In at the Σ5 (001) twist grain boundary in bcc Mo, most stable site, one solute atom per 0.99 nm² by DFT (r2SCAN) -> shortest In-Mo distance from the solute 2.76 angstrom, Bader charge of solute In -0.03 e, V_Voronoi of the In solute 18.3 Å³